| Formula | Symmetry | Case | Functional | Conduction-band effective mass [m_0] |
|---|---|---|---|---|
| ordered Ge<sub>0.25</sub>Si<sub>0.75</sub>O<sub>2</sub> | Cmmm, No. 65 | +0.8% (001) biaxial strain | PBE | 0.42 |